| Formula | Symmetry | Case | Method | Result |
|---|---|---|---|---|
| Li3SnGe2 | Cmcm | compare: mixture | LDA against the same mixture relaxed again | ΔE_LDA vs. competing-phase mixture 71 meV atom⁻¹ |
| La2MgO4(111) slab | P42/ncm | - | r2SCAN | surface energy 1.06 J m⁻² |
| BeH2 (beryllium hydride) | P42/mnm | (201) face | r2SCAN | surface energy 0.05 J m⁻² |
| Ni2Cr2Ge2O9 | P-3c1 | - | HSE06 | formation energy from the elements -1.84 eV atom⁻¹ |
| W4Si3O16 | P-4 | - | r²SCAN+U | crystal density 3.57 g cm⁻³; energy above the convex hull of competing phases 161 meV atom⁻¹ |
| AgCu4Ta3O12 | P-1 | temperature: 300 | Boltzmann equation in r²SCAN+U | mean phonon Γ/ω (r2SCAN+U, 300 K) 2.3 %; relative contribution of phonon coherences to the lattice thermal conductivity at 300 K (BTE, r2SCAN+U) 24.13 % |
| CaTh3P3 | Pm-3m | - | r2SCAN | atomic volume 27.4 Å³ per atom |
| InSi2P | P21 | - | r²SCAN+rVV10 | compression modulus 80 GPa |
| Pt2Te13(001) slab | P21/m | - | r²SCAN+rVV10 | surface energy 0.18 J m⁻² |
| SrCu2S2 | P-3m1 | - | r²SCAN with the gap of HSE06, with independent particles | thin-film extinction coefficient (k) at λ = 193 nm 1.03; index of refraction of the film at 193 nm 2.30 |
| Pt2GaSbS2 | P21 | gap: G0W0, wavelength: 248, thickness: 500 | r2SCAN | computed Kane energy E_P of the lowest direct interband transition 0.14 eV |
| YCuZn2Te4 | R3m | - | r²SCAN+rVV10 | magnetization M 0.00 Bohr magnetons per atom |
| Na3PdC2 | R-3m | - | r2SCAN | width of the transparency window above the lowest plasmon 0.40 eV; bandwidth of hyperbolic dispersion 0.13 eV; C* 22; CIE L* 54; a* (+ red, − green) -5; color coordinate b* -22 |
| half-Heusler TaCoSn | - | - | r2SCAN | compression modulus 180 GPa |
| Mo3B2 | P4/mbm | (301) surface | r2SCAN | work function Φ 4.50 eV |
| YZr2B6 | P6/mmm | - | r2SCAN | formation energy from the elements -0.93 eV atom⁻¹ |